Computed values

When CaMo2O2(PO4)2 (space group C2/c) is calculated with r2SCAN+U, the average QTAIM charge of Ca is 1.71 e, the average QTAIM charge of Mo is 2.38 e, the average QTAIM charge of P is 3.88 e and the average QTAIM charge of O is -1.42 e.
When Ti2FeNi (space group Fm-3m) is calculated with DFT (r2SCAN), the average QTAIM charge of Ti is 1.29 e, the average QTAIM charge of Fe is -1.23 e and the average QTAIM charge of Ni is -1.35 e.